Calculated properties

- Sc2NSe in P63/mmc, spin-orbit: if heavy: phonons alone in r2SCAN, at 300 K phonon-limited resistivity at 300 K 39.11 μΩ cm, mean free path of electrons at 300 K in r2SCAN, with any correction for spin-orbit coupling 4.3 nm
- scandium titanium nitride ScTiN2 in P4/mmm, spin-orbit: if heavy: phonons alone in r2SCAN, at 300 K phonon-limited resistivity at 300 K 18.52 μΩ cm, mean free path of electrons at 300 K in r2SCAN, with any correction for spin-orbit coupling 5.9 nm